compound & space group & case & theory & remark & result \\
\hline
GaSc$_{2}$Sn$_{3}$ & I4$_{1}$/amd & (001)-oriented surface, slab thickness = 22.6 Å & HISS & - & E$_{vac}$ − E$_{F}$ 4.08 eV \\
InS$_{2}$Se$_{2}$Ta$_{2}$ & Imm2 & - & PET-OMAD-S (machine-learned potential) & without LO-TO splitting & highest-frequency Γ mode without LO–TO splitting 353 cm^-1 \\
ordered Hf$_{0.5}$Ti$_{0.5}$N & I4$_{1}$/amd & (001)-oriented surface, slab thickness = 6.5 Å & DFT-PBEsol & - & E$_{vac}$ − E$_{F}$ 2.50 eV \\
Hf$_{2}$Si & - & film with its surfaces parallel to the (10$\bar{1}$0) planes, thickness of about 12 Å, with substitution of the outermost Hf by Ta & DFT-r2SCAN & - & average DOS within approximately ±0.2 eV of the Fermi level 0.748 states/eV per atom \\
GeSc$_{3}$Te$_{2}$ & C2/c & Ge-site Ni, site fraction 1/6 & DFT (LDA) & - & average DOS within approximately ±0.4 eV of the Fermi level 0.431 states/eV per atom \\
α-cristobalite BeF$_{2}$ & - & - & GW (G0W0@r²SCAN) & - & calculated band gap E$_{g}$ 12.94 eV \\
ordered FrBr$_{0.4}$I$_{0.6}$ & C2/m & (110)-oriented surface, slab thickness = 10.1 Å & DFT-HSE06 & - & ⟨d$_{NN}$⟩ 3.607 Å; vertical distance between the film's topmost and bottommost nuclei 9.257 Å; minimum interatomic distance 3.425 Å \\
CGePb$_{2}$ & R3m & - & r²SCAN+D3(BJ) & - & average DOS within approximately ±0.2 eV of the Fermi level 0.225 states/eV per atom; mean carrier speed at the Fermi energy 5.654 10⁵ m/s \\